Simulation summary

Crystal  Space group  System  Method  Remark  Result
bare Cu(100)  -  ordered monolayer of the thiol C12H23F3S (R-SH → RS* + ½ H2, R = 12,12,12-trifluorododecyl), 3.16 molecules per nm², 1 per cell  rev-vdW-DF2  this kind of calculation missed its lab check; without the metal adatoms that real thiolates bind; such tilts were far too large  tilt of the tails from the surface normal 55 degrees
YAG (Y<sub>3</sub>Al<sub>5</sub>O<sub>12</sub>)  -  B<sub>i</sub> center  DD-RSH-CAM  a lower state may be missing; a further charge may be stable; this method missed its lab check  highest stable charge 3 e; lowest stable charge -1 e
reactant complex of the gas-phase reaction Al(CH3CH(CH3)O)(CH3)2 + Si(OH)(CH3)(OSiH3)2 → Al(OSi(CH3)(OSiH3)2)(CH3)2 + CH3CH(CH3)OH  -  singlet; second reactant: a molecular model of a silanol beside a methyl; surface modeled: a low-k organosilicate  ωB97X-D3(BJ)  -  entropy at 298 K and 1 bar relative to the separated reactants -245.9 J/(mol K); Al-O distance (additional bond between the two reactants) 1.99 Å; Al-O Mayer bond order (additional bond between the two reactants) 0.44; total Hirshfeld charge on the first reactant's atoms -0.11 e
bare W(110)  -  C atom (bonded to 3 C and Ru; one of 3 alike) of intact adsorbed (2,4-dimethylpentadienyl)(ethylcyclopentadienyl)ruthenium, coverage 0.88 per nm²  PBEsol ΔSCF on r2SCAN+rVV10 geometries  not checked against measurements; partly dissociated, with a bond stretched by over 18%  core-level C 1s binding-energy shift (relative to C bonded to 3 C and Ru in gaseous Ru(EtCp)(dmpd), 1.43, 1.43, 1.50 and 2.15 Å from its heavy neighbours, after adding the adsorbate-free surface's work function) -0.34 eV
dissociation of BHFCl into BHF and Cl in the gas phase  -  -  CCSD(T)//ωB97X-D3(BJ)  not checked against measurements  bond dissociation energy at 0 K 5.28 eV
pristine (100) surface of TiN  -  reaction TiI4 → TiI3* + I*, simulation cell cross-section 1.16 nm²  r2SCAN+rVV10  -  Ti-I distance at the transition state (a bond that the reaction breaks) 4.30 Å; lower bound on the transition state's imaginary frequency 41 cm-1; zero-point correction to the transition-state energy (relative to the separated reactants) 0.01 eV
H-terminated Si(111)  -  reaction Si2H6(g) + H* → SiH3* + SiH4(g) (exchange with a surface group; the molecule's Si atom gives one of its own H atoms to the leaving group, and takes the surface's) at a surface Si atom, periodic surface cell, 1.15 nm²  transition-state theory on r2SCAN+rVV10  not checked against measurements; a higher saddle may lie on the way  log10 of the rate of crossing the barrier in s⁻¹ (from the gas at 1 Torr, per free site, 400 °C) -9.4; log10 of the rate of crossing the barrier in s⁻¹ (from the gas at 1 Torr, per free site, 600 °C) -6.6; log10 of the rate of crossing the barrier in s⁻¹ (from the gas at 1 Torr, per free site, 800 °C) -4.7; log10 of the rate of crossing the barrier in s⁻¹ (from the gas at 1 Torr, per free site, 1000 °C) -3.5
ZrF<sub>4</sub> in the amorphous phase  -  reaction Zr(hfac)2* + 2 F* → Zr vacancy + ZrF2(hfac)2(g) at a top Zr atom (originally bonded to 6 F), 1.39 nm^2 surface supercell  ωB97M-V//r2SCAN+rVV10  not checked against measurements; crowded by its periodic images; one site of one small amorphous model  desorption energy of the etch product 3.44 eV
amorphous InGaZnO<sub>4</sub> with a low mass density of 5.24 g cm⁻³  -  O atom (bonded to 2 In, 1 Ga and 1 Zn; 3.99 Å from the defect) at an O vacancy holding one H (charge +1; as H on metal; the missing O was bonded to 2 Ga and 2 Zn; nearest metals Ga at 1.8 Å, Ga at 1.9 Å, Zn at 2.6 Å, Zn at 3.3 Å and Zn at 3.6 Å)  r²SCAN  not checked against measurements; a learned potential made the glass; without the cell's charged background, about 0.2 eV higher per unit of positive charge; with the core hole its sign may differ  initial-state O 1s binding-energy shift (relative to its element's mean in the defect-free film) 0.69 eV; initial-state O 1s binding-energy shift (relative to the same atom without the defect) -0.09 eV
(0001)-oriented α-quartz SiO<sub>2</sub> taken from a bare surface of siloxane bridges to a loading of 4.9 adsorbed HBr per nm²  -  1.44 nm^2 surface supercell  rev-vdW-DF2//r2SCAN+rVV10  a rebuilt layer, which a real surface needn't reach  shift of the vacuum level from the unmodified surface (against the potential deep in the slab) -0.75 eV
Rh_1 on Ag(111)  -  unreacted on the surface  GGA-PBEsol  the same calculation in r2SCAN+rVV10 missed its lab check  binding energy against the free atom (positive if bound) 3.40 eV
wurtzite GaN  P63mc  Ni on Ga's site, charge 0, spin 3/2, about C3v symmetry, nucleus: Ga with 4 N at 1.95 Å, 5.18 Å from the atom with the most spin  HSE  the isotropic part lacks core polarization  principal ⁶⁹Ga hyperfine value (smallest in size) -1.55 MHz; principal ⁶⁹Ga hyperfine value (middle in size) -1.66 MHz; principal ⁶⁹Ga hyperfine value (largest in size) -1.66 MHz
surface reaction AlHI_ads → AlI_ads + H_ads on IrAl(110), Al/Ir termination  -  -  RPBE//rev-vdW-DF2  a bond is so stretched that an adsorbate may be little more than its pieces  activation barrier from the adsorbed reactant 0.13 eV
polar orthorhombic (Pca21) HfO2 with La on 3.12% of the cation sites and Ta on 3.12% of the cation sites  -  stress-free, one quasi-random Hf30LaTaO64 cell, single domain, axis 1 the long one and 3 along the polarization as counted from fluorite  DFT-LDA  not checked against measurements  piezoelectric constant d33 -2.9 pm/V; piezoelectric constant d31 -1.9 pm/V; piezoelectric constant d32 -1.6 pm/V; piezoelectric constant d15 -1.7 pm/V; piezoelectric constant d24 7.9 pm/V; piezoelectric constant d33,f of a clamped film (along c) -4.10 pm/V
amorphous indium gallium zinc oxide with an atomic ratio of In:Ga:Zn = 3:1:1  -  12 O atoms (those within 4 Å of the defect) at an O vacancy holding one H (charge -1; as H on metal; the missing O was bonded to 2 In and 1 Ga; nearest metals Ga at 1.9 Å, In at 2.2 Å, In at 2.5 Å, In at 3.5 Å and In at 3.7 Å)  r²SCAN  not checked against measurements; a learned potential made the glass; it may ionize in a larger cell; metals trap two of the electrons, and in HSE06 such forms are almost never as stable as charge +1; without the cell's charged background, about 0.2 eV higher per unit of positive charge  mean initial-state O 1s binding-energy shift (relative to the same atoms without the defect) -0.17 eV
Zr(NEtMe)4 adsorbed on fluorinated α-Al2O3(0001), with 15.3 bridging F per nm²  -  coverage 0.73 per nm², intact  r2SCAN+rVV10  -  net Bader charge on the adsorbate 0.05 e; vacuum level shift on adsorption 0.03 eV
Cl-covered monoclinic HfO<sub>2</sub>(-111), 9.2 Cl atoms/nm²  -  reaction Hf(py)* + pyridine(g) → Hf(py)2* (py = pyridine) at a top Hf atom (originally bonded to 4 O and 3 Cl), 1.31 nm^2 surface supercell  HSE06-D3(BJ)//r2SCAN+rVV10  not checked against measurements; a state may be metastable; crowded by its periodic images; includes the strain of a crowded layer; may include a rearrangement of the surface  reaction energy of the ligand's uptake -0.89 eV
hexagonal La<sub>2</sub>O<sub>3</sub>  P-3m1  H<sub>i</sub> center  DD-RSH-CAM  this charge state isn't settled  distance from the H atom to its nearest neighbour, O (charge +1) 0.96 Å; distance from the H atom to its nearest neighbour, O (charge -1) 2.55 Å
bare (111)-oriented rhodium surface  -  Cl atom (in Cl3Ti; bonded to Ti, and to Rh of the surface; one of 2 alike) of the adsorbed product of the step TiCl4 → TiCl3* + Cl*, adsorbate coverage of 1.01 per nm²  r2SCAN ΔSCF on r2SCAN+rVV10 geometries  not checked against measurements; the product may have lower forms  core-level Cl 2p3/2 binding-energy shift (relative to Cl bonded to Ti in gaseous TiCl4, after adding the adsorbate-free surface's work function) -2.31 eV; initial-state part of the Cl 2p3/2 shift (relative to Cl bonded to Ti in gaseous TiCl4, after adding the adsorbate-free surface's work function) 0.20 eV; final-state (screening) part of the Cl 2p3/2 shift (relative to Cl bonded to Ti in gaseous TiCl4, after adding the adsorbate-free surface's work function) -2.51 eV
(Be, Si)-codoped w-AlN with Be on 4.17% and Si on 4.17% of cation sites  -  zero external stress, random alloy modelled by one Al<sub>44</sub>Be<sub>2</sub>Si<sub>2</sub>N<sub>48</sub> SQS  GGA-PBEsol  the same calculation in r2SCAN+rVV10 missed its lab check  optical permittivity perpendicular to c 4.56; optical permittivity along c 4.79
hydrogen-occupied oxygen vacancy (one H) in a-In-Ga-Zn-O, metal atomic ratio In:Ga:Zn = 1:3:6  -  -  HISS  a learned potential made the glass; not checked against measurements  standard deviation over sites of the reaction energy per H of filling the vacancy from H2 gas (charge 0 when empty and +1 when filled, Fermi level at the conduction band minimum) 0.33 eV; standard deviation over sites of the reaction energy per H of filling the vacancy from H2 gas (charge +2 when empty and +1 when filled, Fermi level at the conduction band minimum) 0.53 eV
(Sr, Hf)-codoped w-AlN with Sr on 25% and Hf on 25% of cation sites  -  zero external stress, random alloy modelled by one Al<sub>24</sub>Sr<sub>12</sub>Hf<sub>12</sub>N<sub>48</sub> SQS  HSE  -  static permittivity perpendicular to c (at fixed strain) 11.82; static permittivity along c (at fixed strain) 14.99
reaction Ti(N(CH3)2)3Cp(g) + 15/4 [AlH(CH3)2]2(g) → TiAl(s) + 13/2 Al(CH3)3(g) + 3 HCN(g) + 7/2 CH4(g)  -  -  r2SCAN+rVV10//rev-vdW-DF2  this method missed its lab check, putting depositions too far uphill  electronic reaction energy 5.20 eV; reaction free energy with each gas at 1 bar (200 °C) -1.77 eV; reaction free energy with each gas at 1 bar (300 °C) -3.16 eV; reaction free energy with each gas at 1 bar (400 °C) -4.53 eV
the reaction cyclo[C(C)CCCHCHCH]* → CCCHCHCHCC* on Ru(10-15)  -  -  rev-vdW-DF2  not checked against measurements  reaction energy (each species adsorbed separately) 0.13 eV
O-site F dopant in amorphous InGaZnO (In/Ga/Zn = 2/3/1)  -  3-fold O site, pre-defect distances 1.86/1.87 Å to Ga and 2.30 Å to In  HSE  a learned potential made the glass; not checked against measurements; one site in one model  reaction energy of filling the O vacancy (negative if favourable) (from ½F2, charge 0 when empty and +1 when filled, Fermi level at the conduction band minimum) -4.46 eV; reaction energy of filling the O vacancy (negative if favourable) (from ½F2, charge +2 when empty and +1 when filled, Fermi level at the conduction band minimum) -4.65 eV
gaseous Re(OH)2⁺  -  triplet, cation of: dihydroxorhenium  PBE0-D3(BJ)//ωB97X-D3(BJ)  the singlet is spin-contaminated, so the true gap is probably about twice this; a ground state's spin is unsure  electronic energy of the singlet relative to the triplet 0.23 eV
gas-phase dissociative electron attachment e⁻ + SeMe(iPr) → Se(iPr) + CH3⁻  -  -  PBE0-D3(BJ)//ωB97X-D3(BJ)  not checked against measurements  thermochemical threshold energy at 0 K 2.70 eV
conversion of adsorbed Ir(CH<sub>2</sub>CHCH<sub>2</sub>)<sub>2</sub> and adsorbed oxygen into adsorbed Ir(CH<sub>2</sub>CHCH<sub>2</sub>)(CH<sub>2</sub>CHCH) and adsorbed OH on Ir(111)  -  -  harmonic transition-state theory on optB88-vdW//rev-vdW-DF2  the same calculation in rev-vdW-DF2 missed its lab check on barriers; the barrier may be far too high, as the path may not begin at the reactant's lowest pose  log10 of the forward rate constant in s⁻¹ (200 °C, per site at unit coverages) 0.1; log10 of the forward rate constant in s⁻¹ (300 °C, per site at unit coverages) 2.4; log10 of the forward rate constant in s⁻¹ (400 °C, per site at unit coverages) 4.0; log10 of the backward rate constant in s⁻¹ (300 °C, per site at unit coverages) 1.9
RhCl(PF₃)₂* decomposition to RhCl(PF₃)* + PF₃* on an Si-terminated MnP-type RhSi(011) slab with axes labelled so that b < a < c  -  -  RPBE//rev-vdW-DF2  it probably has a faster way to split  activation barrier from the adsorbed reactant 0.87 eV; energy of the transition state relative to the gas-phase reactant -1.61 eV
D022 Al<sub>3</sub>V  -  -  r2SCAN + Boltzmann transport with electron-phonon scattering  this method missed its lab check on Hall coefficients for a constant mean free path  ordinary weak-field Hall coefficient at 295 K (negative if electron-like) (field along a) -123 ×10⁻¹⁰ m³/C; ordinary weak-field Hall coefficient at 295 K (negative if electron-like) (field along c) 10.2 ×10⁻¹⁰ m³/C; ordinary weak-field Hall coefficient at 295 K (negative if electron-like) (averaged over directions) -78.5 ×10⁻¹⁰ m³/C; phonon-limited Hall mobility at 295 K (from the means over directions) 240 cm²/(V s)
breakdown of CH<sub>2</sub>CCH already adsorbed on cobalt (0001) into CH<sub>2</sub>C* and CH*  -  -  r2SCAN+rVV10//rev-vdW-DF2  the same calculation in rev-vdW-DF2 missed its lab check  activation barrier from the adsorbed reactant 1.34 eV
gaseous SnCl3  -  name: tin trichloride  ωB97M-V//ωB97X-D3(BJ)  -  change in the cation's energy on relaxing from the neutral's geometry -0.99 eV; change in the anion's energy on relaxing from the neutral's geometry -0.77 eV